We ran DFT-r2SCAN on In₅Cu₂Ag in Cm, No. 8 (-1.6% biaxial strain in the (001) plane) and found that its total energy per atom referenced to zero strain is 2.408 meV atom⁻¹ and its average of the two in-plane principal stresses (tension taken as positive) is -0.834 GPa.

When SnGe₂SiSe₈ in P4̄, No. 81 (+1% biaxial strain in the (100) plane) is calculated with DFT-r2SCAN, the total energy per atom referenced to zero strain is 0.818 meV atom⁻¹ and the average of the two in-plane principal stresses (tension taken as positive) is 0.483 GPa.

We ran DFT-r2SCAN on X2-Y₂SiO₅ (+1.5% biaxial strain in the (010) plane) and found that its total energy per atom referenced to zero strain is 4.367 meV atom⁻¹ and its average of the two in-plane principal stresses (tension taken as positive) is 3.676 GPa.

We ran CHGNet 0.3.0 (machine-learned potential) on Pd₂Si₅GeP₄ in P1, No. 1 (-4.5% uniaxial strain along [010], other dimensions held) and found that its total energy per atom referenced to zero strain is 13.70 meV atom⁻¹ and its σ (uniaxial, tension positive) is -5.667 GPa.

We ran PET-OMat-S (machine-learned potential) on Fe₉Hf₂Sc in R3̄m, No. 166 (+4.5% biaxial strain in the (0001) plane, other dimensions held) and found that its total energy per atom referenced to zero strain is 53.84 meV atom⁻¹ and its average of the two in-plane principal stresses (tension taken as positive) is 14.93 GPa.

We ran GFN1-xTB (tight binding) on NiZr₂S₄ in Cm, No. 8 (-1.5% uniaxial strain along [010]) (remark: doubtful: it relaxed to a cell whose proportions differ from the given one's by over 8%) and found that its total energy per atom referenced to zero strain is 0.897 meV atom⁻¹ and its σ (uniaxial, tension positive) is -0.870 GPa.

We ran DFT-r2SCAN on TaRbP₂O₈ in C2/m, No. 12 (+1.5% uniaxial strain along [001]) and found that its total energy per atom referenced to zero strain is 0.073 meV atom⁻¹ and its σ (uniaxial, tension positive) is 0.470 GPa.

We ran MACE-MPA-0 (machine-learned potential) on SnCaTeO₆ in P312, No. 149 (+1% uniaxial strain along [1-100]) and found that its total energy per atom referenced to zero strain is 0.723 meV atom⁻¹ and its σ (uniaxial, tension positive) is 1.657 GPa.

We ran SevenNet-l3i5 (machine-learned potential) on rutile VO2 in P42/mnm (+1.5% shear strain between [001] and [100]) (remark: doubtful: it relaxed to a cell whose proportions differ from the given one's by over 8%) and found that its total energy per atom referenced to zero strain is 0.588 meV atom⁻¹ and its shear stress component is 1.220 GPa.

When Al₂Ga₃N₄Sb in Cm, No. 8 (+1% biaxial strain in the (001) plane) is calculated with DFT-PBEsol (remark: doubtful), the total energy per atom referenced to zero strain is 1.756 meV atom⁻¹.

We ran DFT-PBEsol on Ga3Al2P4Sb in Imm2 (+1.5% biaxial strain in the (001) plane) and found that its total energy per atom referenced to zero strain is 3.430 meV atom⁻¹ and its average of the two in-plane principal stresses (tension taken as positive) is 1.726 GPa.

When cubic BaSi₂ (-1.2% biaxial strain in the (001) plane) is calculated with DFT-r2SCAN, the total energy per atom referenced to zero strain is 2.478 meV atom⁻¹ and the average of the two in-plane principal stresses (tension taken as positive) is -1.263 GPa.

When Co₂Rh₂Y₄BC in I4/mmm, No. 139 (-1% uniaxial strain along [001]) is calculated with SevenNet-l3i5 (machine-learned potential), the total energy per atom referenced to zero strain is 1.964 meV atom⁻¹ and the σ (uniaxial, tension positive) is -3.487 GPa.

When GaAlTe₂ in P4/nmm, No. 129 (-1.5% biaxial strain in the (001) plane) is calculated with DFT-HSE06, the total energy per atom referenced to zero strain is 4.132 meV atom⁻¹ and the average of the two in-plane principal stresses (tension taken as positive) is -2.125 GPa.

We ran SevenNet-0+D3(BJ) (machine-learned potential) on CaC₂ in I4/mmm, No. 139 (+1.5% biaxial strain in the (001) plane) and found that its total energy per atom referenced to zero strain is 2.769 meV atom⁻¹ and its average of the two in-plane principal stresses (tension taken as positive) is 1.836 GPa.

We ran DFT-PBEsol on ZnMgO₂ in P3m1, No. 156 (+1.5% uniaxial strain along [11-20]) and found that its total energy per atom referenced to zero strain is 0.916 meV atom⁻¹ and its σ (uniaxial, tension positive) is 1.706 GPa.

We ran PET-OMAD-S (machine-learned potential) on Ga₄CdP₄S in R3m, No. 160 (-0.75% biaxial strain in the (10-10) plane) and found that its total energy per atom referenced to zero strain is 1.048 meV atom⁻¹ and its average of the two in-plane principal stresses (tension taken as positive) is -1.097 GPa.

When Ce₂O₂Cl₅ in Cmmm, No. 65 (-1.5% biaxial strain in the (010) plane) is calculated with DFT-PBEsol, the total energy per atom referenced to zero strain is 4.960 meV atom⁻¹ and the average of the two in-plane principal stresses (tension taken as positive) is -2.260 GPa.

We ran PET-OMat-S (machine-learned potential) on In6P3AsSb2 in P3m1 (+1% uniaxial strain along [0001]) and found that its total energy per atom referenced to zero strain is 0.619 meV atom⁻¹ and its σ (uniaxial, tension positive) is 0.699 GPa.

When CuAgHgSnTe4 in I-4 (+2.25% biaxial strain in the (001) plane, other dimensions held) is calculated with SevenNet-0 (machine-learned potential), the total energy per atom referenced to zero strain is 8.535 meV atom⁻¹ and the average of the two in-plane principal stresses (tension taken as positive) is 1.738 GPa.

We ran CHGNet 0.3.0 (machine-learned potential) on a freestanding sheet of Sb₄SSeTe₄ (-1% uniaxial strain along a shortest lattice vector) and found that its total energy per atom referenced to zero strain is 0.104 meV atom⁻¹ and its in-plane uniaxial stress (+ tensile, − compressive) is -0.115 N/m.

When KTlInTiCl6 in R3 (+2% biaxial strain in the (11-20) plane, other dimensions held) is calculated with MACE-MPA-0 (machine-learned potential), the total energy per atom referenced to zero strain is 2.645 meV atom⁻¹ and the average of the two in-plane principal stresses (tension taken as positive) is 0.617 GPa.

When Au₃Co₃Fe in Cm, No. 8 (-3% uniaxial strain along [100]) is calculated with EAM (force field), the total energy per atom referenced to zero strain is 1.116 meV atom⁻¹ and the σ (uniaxial, tension positive) is -0.740 GPa.

We ran MACE-MPA-0 (machine-learned potential) on In4Ga3AlAs8 in P-4m2 (+3% uniaxial strain along [110]) and found that its total energy per atom referenced to zero strain is 3.004 meV atom⁻¹ and its σ (uniaxial, tension positive) is 1.253 GPa.

We ran DFT-r2SCAN on CdMgCa₂Sr₂P₄ in Cm, No. 8 (+2% uniaxial strain along [100], other dimensions held) and found that its total energy per atom referenced to zero strain is 2.694 meV atom⁻¹ and its σ (uniaxial, tension positive) is 1.813 GPa.

When Sn₂PbMgSe₄ in P2/m, No. 10 (+5.4% shear strain between [100] and [010]) is calculated with DFT-r2SCAN, the total energy per atom referenced to zero strain is 6.780 meV atom⁻¹ and the shear stress component is 1.541 GPa.

We ran GFN1-xTB (tight binding) on rhombohedral graphite (C) (+1.5% uniaxial strain along [11-20]) and found that its total energy per atom referenced to zero strain is 6.250 meV atom⁻¹ and its σ (uniaxial, tension positive) is 15.48 GPa.

When Cu₃AlPt₂TaTi in Pmm2, No. 25 (-3% biaxial strain in the (001) plane, other dimensions held) is calculated with MACE-MPA-0 (machine-learned potential), the total energy per atom referenced to zero strain is 34.62 meV atom⁻¹ and the average of the two in-plane principal stresses (tension taken as positive) is -13.80 GPa.

When Ge₂SeTe in P2₁/m, No. 11 (+3.38% shear strain between [100] and [010]) is calculated with rev-vdW-DF2, the total energy per atom referenced to zero strain is 4.808 meV atom⁻¹ and the shear stress component is 1.773 GPa.

When orthorhombic CrB (+4.5% shear strain between [001] and [100]) is calculated with PET-OMat-S (machine-learned potential), the total energy per atom referenced to zero strain is 13.91 meV atom⁻¹ and the shear stress component is 11.93 GPa.

We ran PET-OMat-S (machine-learned potential) on Mo₅Al in Cmmm, No. 65 (+1.5% biaxial strain in the (010) plane) and found that its total energy per atom referenced to zero strain is 6.769 meV atom⁻¹ and its average of the two in-plane principal stresses (tension taken as positive) is 4.594 GPa.

When AlWO₄ in C2/m, No. 12 (-1.2% biaxial strain in the (001) plane) is calculated with DFT-PBEsol, the total energy per atom referenced to zero strain is 3.831 meV atom⁻¹ and the average of the two in-plane principal stresses (tension taken as positive) is -4.895 GPa.